{"compound": "Mg on Hf's site in a stack of monoclinic HfO2(010) between TiN(001) electrodes with 7.5 more O per nm²", "system": "3.1 Å from the electrode's outer plane at interface 1, in the monoclinic HfO2, at a site bonded to 7 O, 9.4×10¹³ per cm²", "method": "LAK", "remark": "one site in one model; includes a wider rearrangement of the stack; not checked against measurements", "defect formation energy with EF at the electrode Fermi level, relative to bulk hcp Mg and hcp Hf [eV]": 2.94}
{"compound": "substitutional Al on the Hf site in the Mo(110)/m-HfO₂(010)/Mo(110) metal–insulator–metal stack", "system": "interface #1, 5.5 Å from the electrode's outermost atomic layer, in the monoclinic phase of HfO₂, CN = 7 (O), 9.4×10¹³/cm²", "method": "DFT-HSE06", "remark": "one site in one model; a hybrid's energy for a metal is a doubtful reference; not checked against measurements", "ΔEf at the electrode EF, fcc Al and hcp Hf as chemical-potential references [eV]": 2.03}
{"compound": "Si on Zr's site in a stack of amorphous ZrO2 between TiN(001) electrodes with 5.2 more O per nm²", "system": "2.5 Å from the electrode's outer plane at interface 1, at a site bonded to 1 N + 6 O, 8.6×10¹³ per cm²", "method": "LAK", "remark": "one site in one model; includes a wider rearrangement of the stack; not checked against measurements", "defect formation energy at the Fermi level of the electrode, relative to Si and hcp Zr [eV]": 2.98}